Calculations on gaseous MoCl(NCMe)2⁻ (singlet, anion of: bis(acetonitrile)chloromolybdenum) with PBE0-D3(BJ)//ωB97X-D3(BJ) yield an electronic energy of the triplet relative to the singlet of 0.30 eV.